First-principles data

Task: estimate the r²SCAN result for Au at the Σ13 symmetric tilt grain boundary of bcc Mo with boundary plane (431) and tilt axis [-111] (solute coverage of one atom per 1.01 nm²) (remark: this method missed its lab check).
Answer: energy change on moving the solute from a substitutional site in bulk Mo to the most stable segregation site -0.80 eV